r2SCAN predicts that an O atom (bonded to 1 Ga and 2 Zn; 3.86 Å from the defect) at interstitial H (charge -1; as a hydroxyl; nearest metals Zn at 2.4 Å, Zn at 2.4 Å, Ga at 2.5 Å, Zn at 2.9 Å and Zn at 3.1 Å) in amorphous oxide of Ga and Zn in the atomic ratio 1:2 (remark: such values missed their lab check; a learned potential made the glass; metals trap two of the electrons, and in HSE06 such forms are almost never as stable as charge +1; includes a lasting rearrangement of the glass) has a quadrupole coupling C_Q of ¹⁷O of 4.69 MHz and a field-gradient asymmetry η of 0.56.
RPBE-D3//r2SCAN+rVV10 gives B2H6 adsorbed at the bare (001) face of monoclinic HfO2 (coverage 0.95 per nm², reacted: split into BH2 (on Hf and O) and BH4 (on Hf), 2 B-H bonds opened) (remark: not checked against measurements; the surface is metastable, as it has a lower form; other products may be lower) a reactive adsorption energy from the gas (negative if exothermic) of -1.78 eV.
RPBE on r2SCAN geometries predicts that Os on Si's site in MoSi2 (I4/mmm) (rich limits set by the pure elements or spontaneous vacancies, ignoring other compounds) (remark: not checked against measurements; may not be converged with the cell's size) has a solution energy (Mo-rich, Os from bulk Os) of 3.08 eV and a solution energy (Si-rich, Os from bulk Os) of 3.77 eV.
r2SCAN+rVV10 gives hexafluoroacetylacetone (enol) adsorbed on fluorinated rutile SnO2(110), with 4.7 terminal F and 4.7 bridging F per nm² (associative (non-dissociative) adsorption at 0.78 nm⁻²) (remark: the gap nearly closes, so it's sensitive to the cell and method) a shortest hydrogen bond (O-H···F, from the adsorbate's H to the acceptor) of 2.02 Å and a largest change in O-H bond length on adsorption of -0.022 Å.
PBEsol ΔSCF on r2SCAN+rVV10 geometries gives a surface O atom (bonded to 3 In, and to Sn of the adsorbate; 0.6 Å below the adsorbate-free surface's top heavy atom) beside the adsorbed product of the step O-Sn(NMe2)3* + H2O → O-Sn(NMe2)2(OH)* + HNMe2 (earlier: Sn(NMe2)4 binds at O-H and loses NMe2 as HNMe2) on hydroxyl-terminated bixbyite In2O3(111) with 3.4 bridging OH groups per square nanometer (surface coverage 0.56 nm⁻²) (remark: its lab check passed, but had no case like this; the product may have lower forms) a core-level O 1s binding energy (from the vacuum level of the adsorbate-free surface, calibrated to one measured line) of 534.15 eV and a core-level O 1s binding-energy shift (relative to the substrate's own line) of 0.09 eV.
ωB97M-V/SMD//B3LYP-D4 predicts that the aqueous cleavage of the Si-N bond of Si(OH)3-NHSiH3 (a cluster model of silicon nitride) by H3PO4 (2 further explicit waters, etchant at 1 mol/L, associative path) (remark: this method missed its lab check; ωB97M-V's Si-N barriers are far below those from measured etch rates) has a gas-phase electronic part of the Gibbs energy barrier at 25 °C of -64.6 kJ/mol, a continuum solvation part of the Gibbs energy barrier at 25 °C of 31.9 kJ/mol, a zero-point part of the Gibbs energy barrier at 25 °C of 14.2 kJ/mol, a thermal enthalpy part of the Gibbs energy barrier at 25 °C of -3.2 kJ/mol and an entropic (-TΔS) part of the Gibbs energy barrier at 25 °C of 58.4 kJ/mol.
ωB97M-V/C-PCM//B3LYP-D4 predicts that the aqueous cleavage of the Si-Si bond of SiF3-SiH(SiH3)2 (a cluster model of silicon) by OH⁻ (3 further explicit waters, etchant at 1 mol/L, associative path) (remark: this method missed its lab check) has a Gibbs energy barrier at 25 °C (largest rise from the reactants or any minimum reached first) of 54.8 kJ/mol and a log10 of the Eyring rate per bond in s⁻¹ (25 °C, 1 mol/L of etchant) of 3.2.
HSE06 predicts that Fe on the Ga site complexed with Al on the Ga site in β-Ga2O3 (C2/m) (charge 0, spin 5/2, on the Ga site with 6 O at a mean 2.00 Å and the Ga site with 6 O at a mean 2.00 Å, about C1 symmetry, nucleus: Ga with 4 O at 1.83 to 1.86 Å, 3.3 Å from the atom with the most spin) has a quadrupole coupling eQVzz/h of ⁶⁹Ga of 14.6 MHz, a field-gradient asymmetry η of 0.55, a net spin on the atom (in its Voronoi cell) of 0.005 electrons, a net s spin on the atom (in its PAW sphere) of 0.001 electrons, a net p spin on the atom (in its PAW sphere) of 0.003 electrons and a net d spin on the atom (in its PAW sphere) of 0.002 electrons.
rev-vdW-DF2 predicts that SiH3SiH2 adsorbed on Si-terminated Mo3Si(110) precovered with 17.7 F per nm² (1.35 nm² cell) (remark: the surface itself rearranges; the layer rearranges into a higher form than its reference, and a lower one may exist; an adsorbed state may be short-lived) has a shortest bond from adsorbate Si to surface Si of 2.46 Å, a longest Si-H bond length within the adsorbate of 1.50 Å and a Si-Si bond length within the adsorbate of 2.35 Å.
r2SCAN on HSE06 geometries gives Ta on the Hf site complexed with Ga on the Hf site in ordered Hf0.5Zr0.5O2 (Pc) (polar orthorhombic phase, Hf and Zr in alternate (001) planes, charge +1, spin 1/2, about C1 symmetry, nucleus: Hf with 7 O at 2.03 to 2.37 Å, 2.37 Å from the atom with the most spin) (remark: a lower, rearranged state exists) a net spin on the atom (in its Voronoi cell) of -0.009 electrons.
PBEsol on r2SCAN geometries predicts that Be diffusing by the vacancy mechanism in nickel silicide Ni3Si (Pm-3m) (on the Ni sublattice, in a pair with one Ni vacancy) (remark: not checked against measurements; an upper bound; activation energies built on it missed their lab check) has a migration barrier (in all three dimensions) of 1.06 eV and a top of the highest hop in which the guest moves (above the lowest guest-vacancy pair) of 0.89 eV.
RPBE//rev-vdW-DF2 predicts that IrF6(ads) → IrF5(ads) + F(ads) on Ir(111) at a B precoverage of 21.3 nm⁻² (surface cell area 1.03 nm²) (remark: the surface itself rearranges; an adsorbed state may be short-lived; the search may have missed a lower arrangement of the layer) has an activation barrier from the adsorbed reactant of 0.03 eV.
HSE06 gives Mg on the Si site complexed with C on the Si site in α-quartz SiO2 (lowest-energy structure taken separately for each charge) (remark: the supercell may bias an open shell's anisotropy; not checked against measurements) a slope of the formation energy with tensile biaxial strain in the (001) plane (charge -1, Fermi level at the valence band top) of -83 meV/%, a slope of the formation energy with tensile strain under uniaxial stress along [100] (charge -1, Fermi level at the valence band top, minimum over orientations) of -57 meV/% and a slope of the formation energy with tensile strain under uniaxial stress along [100] (charge -1, Fermi level at the valence band top, maximum over orientations) of -17 meV/%.
LDA predicts that α-In2Se3-type Ga2SSe2 QL, atomic order Se-Ga-S-Ga-Se (bottom first) (in a form with both metals fourfold, on its own relaxed lattice) (remark: not checked against measurements) has an energy relative to the polar form of 74.57 meV per 5-atom cell.
PBEsol ΔSCF on r2SCAN+rVV10 geometries gives an S atom (bonded to H and C, and to Al of the surface; accepting an H bond from O, donating an H bond to O) of intact adsorbed EtSH on hydroxylated α-Al2O3(1-102) surface with 4.1 terminal and 4.1 bridging OH groups per nm² (surface coverage 0.82 nm⁻²) (remark: its lab check passed, but had no case like this; at best metastable, as a reacted form is lower) a core-level S 2p3/2 binding energy (from the vacuum level of the adsorbate-free surface, calibrated to one measured line) of 167.81 eV.
HSE06 ΔSCF on r2SCAN+rVV10 geometries predicts that a C atom (in C2H5Al; bonded to 2 H, C and Al) of reacted AlEt3 (split into C2H5Al (on Ga and N) and 2 × C2H5 (on Ga)) on bare GaN(10-10) surface (surface coverage 1.01 nm⁻²) (remark: its lab check passed, but had no case like this; other products may be lower) has a core-level C 1s binding energy (from the vacuum level of the adsorbate-free surface, calibrated to one measured line) of 289.29 eV.
rev-vdW-DF2 predicts that the band of the Ru-O stretch of O bonded to C and Ru (one mode per cell) at the reacting site after the step CoCp(CO)2 → Co(C5H5)(CO)* + CO* on pristine Ru(0001) (cell area 1.0 nm²) (remark: such values missed their lab check in r2SCAN+rVV10; the product may have lower forms) has a harmonic wavenumber of 308 cm-1.
r2SCAN+rVV10 predicts that a single B adatom on clean MgO(100) has a distance to the nearest O atom (at the easiest hop's saddle) of 2.00 Å, a height above the clean surface's outermost atom (at the easiest hop's saddle) of 1.48 Å, a Bader charge (at the easiest hop's saddle) of -0.24 e and a magnitude of its Hirshfeld spin moment (at the easiest hop's saddle) of 0.57 μB.
r2SCAN with semicore states predicts that an In atom (bonded to 5 O at 2.04 to 2.24 Å) in amorphous multicomponent oxide with In, Ga and Zn cations in a mole ratio of 3:1:1 (quenched sample no. 5, free of defects) (remark: such values missed their lab check, which had only other elements; a learned potential made the glass) has a quadrupole coupling C_Q of ¹¹⁵In of 184 MHz.
PBEsol on r2SCAN geometries predicts that Li diffusing by the vacancy mechanism in Ru-Ti compound RuTi (Pm-3m) (Ru sublattice, paired with V_Ru, rich limits at the elemental references or the onset of spontaneous vacancy formation, other compounds not considered) (remark: the same calculation in r2SCAN missed its lab check; an upper bound; diffusion in real samples may be far faster) has an activation energy of diffusion with equilibrium vacancies (Ru-rich) of 6.79 eV and an activation energy of diffusion with equilibrium vacancies (Ti-rich) of 5.28 eV.
r2SCAN + T-matrix and Boltzmann transport predicts that W on a lattice site in cubic diamond (C) (charge state +2, off-center W, free-carrier scattering neglected, defect concentration 1×10²⁰ cm⁻³) (remark: this method missed its lab check on dopants that give free carriers) has a lattice thermal conductivity at 300 K (with only the defect's mass change) of 494 W/(m K) and a lattice thermal conductivity at 300 K (with only the defect's force-constant change) of 731 W/(m K).
rev-vdW-DF2 gives the reaction Ru(Me-amd)2(CO)2* → Ru(Me-amd)(CO)2* + Me-amd* on Al/Ru-terminated RuAl(110) (Me-amd: N,N'-dimethylacetamidinate) (remark: this method puts whole depositions too far uphill) a reaction energy (each species adsorbed separately) of -0.66 eV.
r2SCAN+rVV10 gives Ti(OiPr)4 adsorbed on bare rutile TiO2(110) (associative (non-dissociative) adsorption at 0.65 nm⁻²) (remark: at best metastable, as a reacted form is lower in r2SCAN+rVV10) a shortest bond from adsorbate Ti to surface O of 2.64 Å, a shortest bond from adsorbate O to surface Ti of 2.13 Å, a largest change in Ti-O bond length on adsorption of 0.107 Å and a largest change in C-O bond length on adsorption of 0.044 Å.
r2SCAN+rVV10 predicts that the band of the scissor of SiH2 bonded to N and O (one mode per cell) at the reacting site before the step O-H* + O-SiH2(NHtBu)* → (O)2SiH2* + tBuNH2 (earlier: SiH2(NHtBu)2 binds at O-H and loses NHtBu as tBuNH2) on a-InGaZnO4 terminated by OH at an areal density of 6.9 nm⁻² (cell area 1.2 nm²) (remark: such values missed their lab check in r2SCAN+rVV10; one small patch, and a learned potential made the glass) has a harmonic wavenumber of 955 cm-1 and a harmonic wavenumber with D in place of H of 702 cm-1.